DFT results

C_i at the 52.2° Σ75 (3 -4 0)/(2 -11 10) asymmetric GB in RuAl (CsCl type), position 2 in the MLIP stability order of 125 sites (most stable = 1), coverage of 0.75 solute atoms per nm²
functional: RPBE
remark: not checked against measurements
energy of segregation from the most favourable site in bulk RuAl (negative if exothermic): -1.37 eV